Calculated properties

Crystal & Method & Volume per atom [Å³/atom] \\
\hline
rock-salt BaO & SCAN & 21.2 \\